compound, method, cohesion energy [eV per atom]
FeB-type thorium monosilicide, DFT-r2SCAN, 6.02